DFT results

The (10-1) surface of C16H15CdClN2O2S (P-1) (ending in H over H (out of CH2), S, C, half a plane of C, H, CH (out of CH2), CH and C) was studied in r2SCAN+rVV10, where its tensile surface stress τ averaged over in-plane directions equals 0.1 N/m.

Within r2SCAN, the Nb₅Ni₄P₄ (110) surface (I4/m, No. 87) (Ni-terminated, with NbNiP beneath) is found to have a tensile surface stress τ averaged over in-plane directions of -0.2 N/m.

The (20-1) surface of K2PaF7 (C2/c) (ending in half a plane of F over F) was studied in r2SCAN, where its tensile surface stress τ averaged over in-plane directions equals 0.5 N/m.

Within r2SCAN, the B35 CoSn (101̄1) surface (terminated by half a plane of Co, with Sn beneath) is found to have a tensile surface stress τ averaged over in-plane directions of 0.8 N/m.

Within r2SCAN, the YRuB₂ (100) surface (Pnma, No. 62) (Y-terminated, with 2 B beneath) is found to have a tensile surface stress τ averaged over in-plane directions of 1.6 N/m.

the Mg₈Pd (100) surface (I4/mmm, No. 139) (Mg-terminated, with 2 Mg beneath) was studied in r2SCAN, where its tensile surface stress τ averaged over in-plane directions equals 1.1 N/m.

Within r2SCAN+rVV10, the (100) surface of Ag2SnTeS2 (Cmc21) (ending in Ag over S) is found to have a tensile surface stress τ averaged over in-plane directions of -0.4 N/m.

the SbN₂F₅ (010) surface (Immm, No. 71) (terminated by 2 F, with N beneath) was studied in r2SCAN+rVV10, where its tensile surface stress τ averaged over in-plane directions equals 0.0 N/m.

Within r2SCAN, the (20-1) surface of YSc2 (C2/m) (ending in 2 Sc over Y) is found to have a tensile surface stress τ averaged over in-plane directions of 0.6 N/m.

Within r2SCAN, the SrRu₃O₉ (021) surface (P2₁/m, No. 11) (terminated by half a plane of O, with O, O, Ru₂O, 3 O, O, SrO, 2 Ru, SrO, O, 3 O, Ru₂O, O, O, 2 O and O beneath) is found to have a tensile surface stress τ averaged over in-plane directions of -0.2 N/m.

the CuMg₂AlSe₄ (101) surface (I4̄2m, No. 121) (terminated by half a plane of Cu, with Se beneath) was studied in r2SCAN, where its tensile surface stress τ averaged over in-plane directions equals -0.1 N/m.

Within r2SCAN, the cubic ZrO₂ (331) surface (O-terminated, with Zr beneath) is found to have a tensile surface stress τ averaged over in-plane directions of 2.8 N/m.

Within r2SCAN+rVV10, the (110) surface of Zn(BF4)2 (C2/c) (ending in F over B) is found to have a tensile surface stress τ averaged over in-plane directions of 0.0 N/m.

the Ruddlesden–Popper Sr₄V₃O₁₀ (001) surface (O-terminated, with Sr beneath) was studied in r2SCAN, where its tensile surface stress τ averaged over in-plane directions equals 1.0 N/m.

Within r2SCAN, the (001) surface of Sc3Zr2Co2 (C2/m) (ending in Sc over Co) is found to have a tensile surface stress τ averaged over in-plane directions of 0.9 N/m.

The (0001) surface of Hf2Ti3N4 (P-3m1) (ending in Ti over N and Hf) was studied in r2SCAN, where its tensile surface stress τ averaged over in-plane directions equals 0.9 N/m.

Within r2SCAN, the (10-10) surface of TbPdAl (P-62m) (ending in Tb over Pd) is found to have a tensile surface stress τ averaged over in-plane directions of 1.0 N/m.

the MgTiCo₄ (110) surface (F4̄3m, No. 216) (terminated by half a plane of Co, with MgTiCo₂ beneath) was studied in r2SCAN, where its tensile surface stress τ averaged over in-plane directions equals 1.6 N/m.

Within r2SCAN, the (10-11) surface of Sc3C (R-3m) (ending in half a plane of Sc over Sc and C) is found to have a tensile surface stress τ averaged over in-plane directions of 1.0 N/m.

Within r2SCAN, the (31-4) surface of Ce5C6Br3 (C2/m) (ending in 2 Ce over CeC6Br3) is found to have a tensile surface stress τ averaged over in-plane directions of 0.6 N/m.

Within r2SCAN, the Zn₅Al₃ (110) surface (Cmmm, No. 65) (terminated by half a plane of Zn, with ZnAl beneath) is found to have a tensile surface stress τ averaged over in-plane directions of 1.8 N/m.

the tetragonal Mg₂CoH₅ (101) surface (Mg₂H₃-terminated, with 2 H beneath) was studied in r2SCAN, where its tensile surface stress τ averaged over in-plane directions equals 0.9 N/m.

The (101) surface of Zr2Te (Pnma) (ending in Zr over Zr, Zr, 2 Te and Zr) was studied in r2SCAN, where its tensile surface stress τ averaged over in-plane directions equals -0.7 N/m.

Within r2SCAN, the Sc₉Mg₃O₂ (0001) surface (P3̄m1, No. 164) (Sc₃Mg-terminated, with O beneath) is found to have a tensile surface stress τ averaged over in-plane directions of 0.7 N/m.